Calculated properties

Task: estimate the r2SCAN+rVV10 result for Sr2ZnP2 (Ibam).
Answer: elastic constant (C44) 26.3 GPa, elastic constant (C55) 34.7 GPa and elastic constant (C66) 33.0 GPa

Task: estimate the r2SCAN result for Ca2IrGa2 (C2/m).
Answer: elastic constant (C44) 36.1 GPa, elastic constant (C55) 24.5 GPa, elastic constant (C66) 34.2 GPa, elastic constant (C15) -6.5 GPa, elastic constant (C25) 6.1 GPa and elastic constant (C35) -3.9 GPa

Task: estimate the r2SCAN result for LiBiF4 (I41/a).
Answer: elastic constant (C11) 105 GPa, elastic constant (C12) 55.7 GPa, elastic constant (C13) 63.6 GPa, elastic constant (C33) 143 GPa, elastic constant (C44) 31.3 GPa and elastic constant (C66) 23.5 GPa

Q: What does r2SCAN give for PdAg4Sn (C2/m)?
A: The elastic constant (C11) is 139 GPa, the elastic constant (C12) is 87.5 GPa, the elastic constant (C13) is 86.9 GPa, the elastic constant (C22) is 127 GPa, the elastic constant (C23) is 90.6 GPa and the elastic constant (C33) is 172 GPa.

Task: estimate the r2SCAN result for Sr2InF7 (P21/c).
Answer: elastic constant (C11) 89.6 GPa, elastic constant (C12) 54.1 GPa, elastic constant (C13) 51.7 GPa, elastic constant (C22) 133 GPa, elastic constant (C23) 59.4 GPa and elastic constant (C33) 131 GPa

Task: estimate the r2SCAN result for CsCN7 (P212121).
Answer: elastic constant (C44) 4.4 GPa, elastic constant (C55) 6.4 GPa and elastic constant (C66) 8.0 GPa

Q: What does r2SCAN+rVV10 give for Ba2InSbO (P21/m)?
A: The elastic constant (C46) is 2.8 GPa.

Task: estimate the r2SCAN+U result for Mg6CoVO8 (P4/mmm).
Answer: elastic constant (C11) 324 GPa, elastic constant (C12) 94.0 GPa, elastic constant (C13) 98.2 GPa, elastic constant (C33) 321 GPa, elastic constant (C44) 131 GPa and elastic constant (C66) 129 GPa

Q: What does r2SCAN give for BaCrO4 (P21/c)?
A: The elastic constant (C44) is 19.1 GPa, the elastic constant (C55) is 14.5 GPa, the elastic constant (C66) is 17.2 GPa, the elastic constant (C15) is -0.7 GPa, the elastic constant (C25) is -5.2 GPa and the elastic constant (C35) is -6.5 GPa.

Q: What does r2SCAN give for Na3B3O5(OH)2 (Pnma)?
A: The elastic constant (C44) is 8.0 GPa, the elastic constant (C55) is 38.1 GPa and the elastic constant (C66) is 23.8 GPa.

Task: estimate the r2SCAN result for AgPt3O6 (Cmmm).
Answer: elastic constant (C11) 360 GPa, elastic constant (C12) 186 GPa, elastic constant (C13) 134 GPa, elastic constant (C22) 330 GPa, elastic constant (C23) 166 GPa and elastic constant (C33) 288 GPa

Task: estimate the r2SCAN result for Ca2IrPd3Si4 (P-4m2).
Answer: elastic constant (C11) 187 GPa, elastic constant (C12) 71.7 GPa, elastic constant (C13) 105 GPa, elastic constant (C33) 184 GPa, elastic constant (C44) 56.6 GPa and elastic constant (C66) 57.3 GPa